Calculated properties

SevenNet-0 (machine-learned potential) predicts that KHg<sub>2</sub> in #74 has a heat of formation of -0.3 eV atom⁻¹. In the lab, it shows a formation enthalpy of -20 kcal/mol (298 K).
GGA-PBE gives Al7Ga2P3As6 in Cm a heat of formation of -0.5 eV atom⁻¹.
GGA-PBE predicts that an ultrathin sheet of HfZrSeS<sub>3</sub>O<sub>2</sub> has a heat of formation of -1.5 eV atom⁻¹.
GGA-PBE predicts that Ag<sub>2</sub>CuSn in #11 has a heat of formation of 0.0 eV atom⁻¹.